DFT results

1. rhombohedral PtPd₃In₄ (R-3m, #166), neutral H in an interstitial position (Hᵢ), 32-atom host supercell: r2SCAN+SOC electronic density of states near the Fermi level (within about 0.4 eV) 0.318 states/eV per atom
2. triclinic Sc₈Te₃S₅Se₂ (P1, #1): r2SCAN-L electronic density of states near the Fermi level (within about 0.4 eV) 0.504 states/eV per atom
3. rhombohedral Sr₂FeAuO₆ (R-3, #148), La on the Sr site (La_Sr), substituted fraction x = 1/6: DFT (PBEsol) (remark: not the ground state; doubtful: the cell isn't fully relaxed) electronic density of states near the Fermi level (within about 0.4 eV) 0.275 states/eV per atom, spin polarisation in the vicinity of the Fermi level -17.21 %, net magnetic moment of the simulation cell (spin only) 10.54 μ_B, largest local spin magnetic moment μ_spin 2.637 μ_B
4. orthorhombic YCu₄ (Fmmm, #69), Zr on the Y site (Zr_Y), substituted fraction x = 1/6: DFT (PBEsol) electronic density of states near the Fermi level (within about 0.4 eV) 0.465 states/eV per atom
5. tetragonal LaIr₂GeSi (I4mm, #107), neutral Ge-site vacancy (V_Ge), 25-atom host supercell: r2SCAN+SOC electronic density of states near the Fermi level (within about 0.4 eV) 0.418 states/eV per atom
6. monoclinic Ti₃W₅ (C2/m, #12): DFT (LDA) electronic density of states near the Fermi level (within about 0.4 eV) 0.984 states/eV per atom
7. orthorhombic MgScZr₂ (Pmm2, #25), neutral Zr-site vacancy (V_Zr) (next to 2 Mg, 4 Sc and 6 Zr), 32-atom host supercell: DFT (PBEsol) electronic density of states near the Fermi level (within about 0.4 eV) 1.192 states/eV per atom
8. trigonal Au₂AgInSb (P3m1, #156): AM05 electronic density of states near the Fermi level (within about 0.4 eV) 0.387 states/eV per atom
9. monoclinic AlB₃N₃As (Pm, #6), S on the N site (S_N) (site 3 of 3), substituted fraction x = 1/12: DFT (r2SCAN) electronic density of states near the Fermi level (within about 0.4 eV) 0.168 states/eV per atom
10. trigonal Rh₅Co₇ (P3m1, #156): SCAN electronic density of states near the Fermi level (within about 0.4 eV) 0.903 states/eV per atom, spin polarisation in the vicinity of the Fermi level -36.86 %, largest local spin magnetic moment μ_spin 2.147 μ_B
11. tetragonal BaAgGa₃ (I4mm, #107), neutral Ga-on-Ag antisite (Ga_Ag), 25-atom host supercell: r2SCAN+D4+SOC electronic density of states near the Fermi level (within about 0.4 eV) 0.389 states/eV per atom
12. La8As3Se5 (R-3m), neutral La vacancy (next to 2 As and 4 Se), 32-atom cell: optB88-vdW electronic density of states near the Fermi level (within about 0.4 eV) 0.459 states/eV per atom
13. tetragonal Hf₂ZrNi (P4/mmm, #123), Au on the Ni site (Au_Ni), substituted fraction x = 1/8: MVS electronic density of states near the Fermi level (within about 0.4 eV) 0.929 states/eV per atom
14. tetragonal La₂Pd₃CuAl₄ (P-4m2, #115), neutral Cu-on-Pd antisite (Cu_Pd) (5-fold site), 30-atom host supercell: rev-vdW-DF2 electronic density of states near the Fermi level (within about 0.4 eV) 0.722 states/eV per atom
15. tetragonal TiVAl₂ (P4/mmm, #123): DFT (r2SCAN) electronic density of states near the Fermi level (within about 0.4 eV) 0.698 states/eV per atom
16. A15 Nb₃Ir, Sb on the Ir site (Sb_Ir), dopant: Sb, 12.5%: r2SCAN+SOC electronic density of states near the Fermi level (within about 0.4 eV) 0.728 states/eV per atom